We ran HSE on CaPdAgZn [R3m] and found that its calculated band gap is 0.00 eV.

We ran r²SCAN on a (110)-oriented surface of tetragonal Cr3Pd2 [I4/mmm] (7.8-Å-thick slab) and found that its calculated band gap is 0.00 eV.

When YZr2Zn9 [R-3m] is calculated with rev-vdW-DF2, the calculated band gap is 0.00 eV.

When a (100)-oriented surface of tetragonal HfZrMo [I4mm] (5.0-Å-thick slab) is calculated with HSEsol, the calculated band gap is 0.00 eV.

When the (11-20) surface of Ni2CuAl4 [R-3m] (10.1 Å film) is calculated with r²SCAN, the calculated band gap is 0.00 eV.

We ran r2SCANh on monoclinic MgSn2O3 [C2/m] and found that its calculated band gap is 2.50 eV.

When the (100) surface of BaAu2InBi [I-4m2] (7.0 Å film) is calculated with HISS+SOC, the calculated band gap is 0.00 eV.

When Y3Sc3In2N8 [P2/m] is calculated with optB88-vdW, the calculated band gap is 0.78 eV.

When a (101)-oriented surface of tetragonal Ta5Mo4 [I4/mmm] (12.1-Å-thick slab) is calculated with HSE12, the calculated band gap is 0.00 eV.

We ran HSE on tetragonal CaCo4Sn6 [I-42m] and found that its calculated band gap is 0.00 eV.

In experiments on bulk InSb (zincblende, F-43m), the band gap is 0.18 eV (298 K). When a (100)-oriented surface of tetragonal InSb [P4_2/mnm] (11.9-Å-thick slab) is calculated with DFT-LDA, the calculated band gap is 0.34 eV.

We ran DFT-LDA on the (110) surface of IrCo2Al [P4/mmm] (3.7 Å film) and found that its calculated band gap is 0.00 eV.